Calculated properties

Formula, Space group, Functional, Result, experimental value
half-Heusler LiZnSb, -, HSE, "calculated smallest direct band-gap energy Eg,dir 1.52 eV; crystal density 5.22 g/cm3; energy relative to competing phases 7 meV/atom", "LiZnSb (GaGeLi type, P63mc): density = 5.222 g/cm³"
Mg₂CdIn, Fm-3m, "PBEsol, harmonic", "softest optical mode frequency at q = 0 in GGA-PBEsol (negative if unstable) 78 cm^-1; ω_max(Γ) (PBEsol, no NAC) 179 cm^-1; min ωph(q) over cell-doubling q (PBEsol, < 0 if imaginary) -35 cm^-1; PBEsol frequency of the most unstable phonon mode (negative, or 0 if no mode is imaginary) -35 cm^-1; maximum phonon frequency (PBEsol) 210 cm^-1", -
SrOs₂O₆, C2/m, r²SCAN, magnetic moment 0.00 μB per atom, -
Mo3Te2S4, Cmcm, r2SCAN+rVV10, formation energy from the elements -0.75 eV/atom, -
In2TeSe, P-6m2, r2SCAN+rVV10, formation energy from the elements -0.53 eV/atom, -
NH₃, P6₃/mmc, HSE, calculated band gap Eg 4.23 eV, -
RbInTe₂, I4/mcm, r2SCAN+rVV10, magnetic moment 0.00 μB per atom, -
TlPaOBr₄, C2/m, HSE, "calculated smallest direct band-gap energy Eg,dir 3.50 eV", -
Cu₂OF₃, P-1, r²SCAN, magnetic moment 0.17 μB per atom, -
GaSnSbO6, P312, HSE, "calculated smallest direct band-gap energy Eg,dir 3.07 eV; crystal density 6.83 g/cm3; energy relative to competing phases 54 meV/atom", -
ZrBeGe, P6₃/mmc, linear response in PBEsol, total EPC strength 0.09, -
BaSrNb2O7, Cmc21, r²SCAN, inverse effective permittivity 1/ε(∞) − 1/ε(0) for cooling by polar phonon emission 0.2067, -
CsBH₄, P4/nmm, r2SCAN+rVV10, crystal density 2.94 g/cm3; energy relative to competing phases -133 meV/atom; cohesive energy of the solid 3.21 eV/atom, CsBH4 (Fm-3m): density = 2.4 g/cm³
CuAg₅Al₂, P4/mmm, r2SCAN+rVV10, formation energy from the elements -0.06 eV/atom, -
BaCu₆P₂, P4/mmm, r2SCAN+rVV10, magnetic moment 0.00 μB per atom, -
KSn₂, P6₃/mmc, r²SCAN, formation energy from the elements -0.21 eV/atom, -